Simulation summary

## HfZr2Ti5N4 (Amm2)
r²SCAN results
remark: doubtful: it includes the strain energy of another functional's geometry
Zr₃Ti₅N₄–Hf₃Ti₅N₄ mixing energy (Amm2 endmembers as reference): 0.556 meV atom⁻¹